wurtzite AlN in P63mc, Hf on Al's site next to S on N's site, charge 0, spin 1, about C3v symmetry by HSE06 hybrid DFT -> sum of Al atomic spin populations 0.51 electrons, sum of Hf atomic spin populations 0.91 electrons, sum of N atomic spin populations 0.41 electrons, sum of S atomic spin populations 0.18 electrons